SrCoNb2N4 [Cmcm] | r2SCAN | density of states at the Fermi energy 0.11 per eV per atom
MgZr2Pt2 [P4/mbm] | r2SCAN | density of states at the Fermi energy 0.59 per eV per atom
DyAuIn [P-62m] | r2SCAN | density of states at the Fermi energy 0.33 per eV per atom
Sc4CuGa3 [Pmm2] | r2SCAN | density of states at the Fermi energy 0.65 per eV per atom
Ti2Nb4Ge5 [Ibam] | r2SCAN | density of states at the Fermi energy 0.45 per eV per atom
Pd8Au2In [C2/m] | r2SCAN | density of states at the Fermi energy 0.80 per eV per atom
UPTe [I4/mmm] | r2SCAN | density of states at the Fermi energy 0.29 per eV per atom
Ca2InGa6 [P-3m1] | r2SCAN | density of states at the Fermi energy 0.33 per eV per atom
Hf2FeCoRh2Al2 [P-4m2] | r2SCAN | density of states at the Fermi energy 0.16 per eV per atom
La2GaBi [Cmcm] | r²SCAN+rVV10 | density of states at the Fermi energy 0.44 per eV per atom
CoNi14Pd [Amm2] | r2SCAN | density of states at the Fermi energy 1.16 per eV per atom
Sc3B4 [Immm] | r2SCAN | density of states at the Fermi energy 0.41 per eV per atom
Y3Zn3Ge [Imm2] | r2SCAN | density of states at the Fermi energy 0.63 per eV per atom
Ba2PtAgZn [P2_1/m] | r2SCAN | density of states at the Fermi energy 0.63 per eV per atom
SrMg3Pt2 [C2/m] | r2SCAN | density of states at the Fermi energy 0.32 per eV per atom
TaFe4Ni [F-43m] | r2SCAN | density of states at the Fermi energy 0.46 per eV per atom
CoRhPd [Cmcm] | r2SCAN | density of states at the Fermi energy 0.67 per eV per atom
Sr6CaSn3N2 [Cmmm] | r2SCAN | density of states at the Fermi energy 0.10 per eV per atom
V15MoFe4 [P4/mmm] | r2SCAN | density of states at the Fermi energy 0.90 per eV per atom
La2PdIn3 [Pmm2] | r2SCAN | density of states at the Fermi energy 0.56 per eV per atom
Ag7Ga [Fm-3m] | r2SCAN | density of states at the Fermi energy 0.24 per eV per atom
CuInTiS3 [Cmcm] | r2SCAN | density of states at the Fermi energy 0.028 per eV per atom
GdRh2In [P4/mmm] | r2SCAN | density of states at the Fermi energy 0.18 per eV per atom
Mg6In12Ga [R-3] | r2SCAN | density of states at the Fermi energy 0.42 per eV per atom